{"formula": "Mn5Te8", "sg": "P-3m1", "xc": "r2SCAN", "largest atom-resolved magnetic moment [μB]": 4.12, "magnetic polarization J [T]": 0.64, "abs(P(E_F)) [%]": 91, "FM stabilisation energy against the most favourable competing order [meV per magnetic atom]": 35}
{"formula": "TiFeAlC", "sg": "#129", "xc": "r2SCAN", "bulk modulus B [GPa]": 167}
{"formula": "Ca3AsHCl2", "sg": "P4/mmm", "xc": "DD-RSH-CAM with spin-orbit coupling", "theoretical band gap E_g [eV]": 3.78}
{"formula": "LaZnSn₂", "sg": "#129", "xc": "r2SCAN", "net magnetic moment μ [μ_B/atom]": 0.00}